First-principles data

At the HSE06 level, B on Si's site next to interstitial H in HfSiO4 (I41/amd) (charge +1, spin 1/2, about C1 symmetry, nucleus: B with 4 O at 1.41 to 1.58 Å, part of the defect, 1.55 Å from the atom with the most spin) (remark: in a test radical the isotropic part was over 25% off the all-electron value) shows a boron-11 hyperfine tensor eigenvalue closest to zero of -12.5 MHz, a middle ¹¹B hyperfine tensor eigenvalue (ordered by magnitude) of -21.7 MHz, a largest-magnitude principal value of the ¹¹B hyperfine tensor of -23.5 MHz and a core polarisation term of the ¹¹B isotropic HFCC of 1.92 MHz.
At the HSE06 level, Be on B's site next to a vacancy of N in h-BN (P63/mmc) (at the measured lattice, charge -1, spin 1/2, about C2v symmetry, nucleus: B with 3 N at 1.40 to 1.46 Å, 2.59 Å from the atom with the most spin, mean of 2 alike) (remark: in a test radical the isotropic part was over 25% off the all-electron value) shows a boron-11 hyperfine tensor eigenvalue closest to zero of -0.16 MHz, a middle ¹¹B hyperfine tensor eigenvalue (ordered by magnitude) of 1.07 MHz, a largest-magnitude principal value of the ¹¹B hyperfine tensor of 4.32 MHz and a core polarisation term of the ¹¹B isotropic HFCC of -2.32 MHz.
At the HSE06 level, a nearest-neighbor B_Si–O_N pair in sinoite (disilicon dinitride oxide) (charge -1, spin 1/2, about C1 symmetry, nucleus: B with 1 O at 1.44 Å, 2 N at 1.54 Å and 1 Si at 2.27 Å, part of the defect and with the most spin) (remark: this charge is never the stable one; in a test radical the isotropic part was over 25% off the all-electron value) shows a boron-11 hyperfine tensor eigenvalue closest to zero of 93.0 MHz, a middle ¹¹B hyperfine tensor eigenvalue (ordered by magnitude) of 94.6 MHz, a largest-magnitude principal value of the ¹¹B hyperfine tensor of 194 MHz and a core polarisation term of the ¹¹B isotropic HFCC of -44.2 MHz.